Crystal & Space group & System & Functional & Remark & Result \\
\hline
ScPd5Si & P4/mmm & - & r²SCAN & - & ρ$_{ab}$ (phonon-limited, 300 K) 6.472 μΩ cm; c-axis electron-phonon resistivity at 300 K 7.593 μΩ cm; λ$_e$-ph 0.084; electronic MFP λ$_e$ (T = 300 K) 40.89 nm \\
SrZnAg & P-6m2 & - & r²SCAN & - & ρ$_{ab}$ (phonon-limited, 300 K) 12.45 μΩ cm; c-axis electron-phonon resistivity at 300 K 23.07 μΩ cm; λ$_e$-ph 0.398; electronic MFP λ$_e$ (T = 300 K) 9.559 nm \\
NiAs-type SnCu & - & - & PBEsol & - & ρ$_{ab}$ (phonon-limited, 300 K) 4.987 μΩ cm; c-axis electron-phonon resistivity at 300 K 6.691 μΩ cm; λ$_e$-ph 0.321; electronic MFP λ$_e$ (T = 300 K) 17.12 nm \\
TaPd$_2$In & P4/mmm & - & r²SCAN & doubtful & ρ$_{ab}$ (phonon-limited, 300 K) 21.99 μΩ cm; c-axis electron-phonon resistivity at 300 K 21.05 μΩ cm; λ$_e$-ph 0.739; electronic MFP λ$_e$ (T = 300 K) 5.468 nm \\
IrPd & R-3m & - & PBEsol & - & ρ$_{ab}$ (phonon-limited, 300 K) 9.953 μΩ cm; c-axis electron-phonon resistivity at 300 K 7.428 μΩ cm; λ$_e$-ph 0.441; electronic MFP λ$_e$ (T = 300 K) 5.610 nm \\
TaNbRu$_3$Co$_3$ & P4mm & - & r²SCAN & - & ρ$_{ab}$ (phonon-limited, 300 K) 23.31 μΩ cm; c-axis electron-phonon resistivity at 300 K 32.65 μΩ cm; λ$_e$-ph 0.588; electronic MFP λ$_e$ (T = 300 K) 4.477 nm \\
ScCoC$_2$ & P4/nmm & - & r²SCAN & - & ρ$_{ab}$ (phonon-limited, 300 K) 13.94 μΩ cm; c-axis electron-phonon resistivity at 300 K 8.375 μΩ cm; λ$_e$-ph 0.104; electronic MFP λ$_e$ (T = 300 K) 29.94 nm \\
NbRuMo$_4$ & P3m1 & - & r²SCAN & - & ρ$_{ab}$ (phonon-limited, 300 K) 39.06 μΩ cm; c-axis electron-phonon resistivity at 300 K 28.20 μΩ cm; λ$_e$-ph 0.692; electronic MFP λ$_e$ (T = 300 K) 3.934 nm \\
La$_2$PtRhP$_2$ & P-6m2 & - & PBEsol & - & ρ$_{ab}$ (phonon-limited, 300 K) 23.97 μΩ cm; c-axis electron-phonon resistivity at 300 K 554.6 μΩ cm; λ$_e$-ph 0.339; electronic MFP λ$_e$ (T = 300 K) 7.584 nm \\
WIr$_2$Si$_2$ & P-3m1 & - & r²SCAN & - & ρ$_{ab}$ (phonon-limited, 300 K) 36.93 μΩ cm; c-axis electron-phonon resistivity at 300 K 32.78 μΩ cm; λ$_e$-ph 0.942; electronic MFP λ$_e$ (T = 300 K) 2.921 nm \\
YCoNiB2 & I-4m2 & - & r²SCAN & - & ρ$_{ab}$ (phonon-limited, 300 K) 19.92 μΩ cm; c-axis electron-phonon resistivity at 300 K 13.82 μΩ cm; λ$_e$-ph 0.329; electronic MFP λ$_e$ (T = 300 K) 8.362 nm \\
Ta$_2$ZrMoP$_4$ & P3m1 & - & PBEsol & doubtful & ρ$_{ab}$ (phonon-limited, 300 K) 45.81 μΩ cm; c-axis electron-phonon resistivity at 300 K 107.5 μΩ cm; λ$_e$-ph 0.188; electronic MFP λ$_e$ (T = 300 K) 7.455 nm \\
Zr2GaP & R-3m & - & r²SCAN & doubtful & ρ$_{ab}$ (phonon-limited, 300 K) 35.62 μΩ cm; c-axis electron-phonon resistivity at 300 K 43.51 μΩ cm; λ$_e$-ph 0.144; electronic MFP λ$_e$ (T = 300 K) 20.29 nm \\
ZnAg$_6$Al & P-6m2 & cell parameters taken from MgAg$_6$Al & PBEsol & - & ρ$_{ab}$ (phonon-limited, 300 K) 7.987 μΩ cm; c-axis electron-phonon resistivity at 300 K 5.523 μΩ cm; λ$_e$-ph 0.324; electronic MFP λ$_e$ (T = 300 K) 16.27 nm \\
PtPd$_2$Au & P4/mmm & cell parameters taken from PtPd$_2$Cu & PBEsol & - & ρ$_{ab}$ (phonon-limited, 300 K) 4.151 μΩ cm; c-axis electron-phonon resistivity at 300 K 4.504 μΩ cm; λ$_e$-ph 0.222; electronic MFP λ$_e$ (T = 300 K) 18.05 nm \\
BaNiSn$_2$Ge & I4mm & - & r²SCAN & - & ρ$_{ab}$ (phonon-limited, 300 K) 24.46 μΩ cm; c-axis electron-phonon resistivity at 300 K 30.61 μΩ cm; λ$_e$-ph 0.361; electronic MFP λ$_e$ (T = 300 K) 8.658 nm \\
TiTa$_2$Mo$_6$ & P-31m & - & r²SCAN & - & ρ$_{ab}$ (phonon-limited, 300 K) 8.545 μΩ cm; c-axis electron-phonon resistivity at 300 K 6.934 μΩ cm; λ$_e$-ph 0.315; electronic MFP λ$_e$ (T = 300 K) 11.06 nm \\
Y$_2$ZnAl$_3$ & P3m1 & - & r²SCAN & - & ρ$_{ab}$ (phonon-limited, 300 K) 36.75 μΩ cm; c-axis electron-phonon resistivity at 300 K 116.6 μΩ cm; λ$_e$-ph 0.650; electronic MFP λ$_e$ (T = 300 K) 5.167 nm \\
TiIrSi & P-62m & - & r²SCAN & - & ρ$_{ab}$ (phonon-limited, 300 K) 230.4 μΩ cm; c-axis electron-phonon resistivity at 300 K 86.80 μΩ cm; λ$_e$-ph 0.712; electronic MFP λ$_e$ (T = 300 K) 1.557 nm \\
Ca2NiAuN & P4/mmm & - & r²SCAN & - & ρ$_{ab}$ (phonon-limited, 300 K) 33.32 μΩ cm; c-axis electron-phonon resistivity at 300 K 8.189 μΩ cm; λ$_e$-ph 0.173; electronic MFP λ$_e$ (T = 300 K) 14.36 nm \\
LaLuS$_2$ & P4/mmm & - & r²SCAN & - & ρ$_{ab}$ (phonon-limited, 300 K) 37.14 μΩ cm; c-axis electron-phonon resistivity at 300 K 33.21 μΩ cm; λ$_e$-ph 0.920; electronic MFP λ$_e$ (T = 300 K) 3.178 nm \\
Ca$_2$PdAgP$_2$ & P-6m2 & cell parameters taken from Ca$_2$PdCuP$_2$ & r²SCAN & - & ρ$_{ab}$ (phonon-limited, 300 K) 9.573 μΩ cm; λ$_e$-ph 0.241; electronic MFP λ$_e$ (T = 300 K) 20.50 nm \\
HfPdNi$_2$Ge$_2$ & P4mm & (001) biaxial strain, ε = +1% & PBEsol & - & ρ$_{ab}$ (phonon-limited, 300 K) 55.22 μΩ cm; c-axis electron-phonon resistivity at 300 K 96.52 μΩ cm; λ$_e$-ph 0.762; electronic MFP λ$_e$ (T = 300 K) 2.058 nm \\
Mg$_3$ZrRh$_4$ & P4/mmm & - & r²SCAN & - & ρ$_{ab}$ (phonon-limited, 300 K) 6.466 μΩ cm; c-axis electron-phonon resistivity at 300 K 6.198 μΩ cm; λ$_e$-ph 0.142; electronic MFP λ$_e$ (T = 300 K) 21.50 nm \\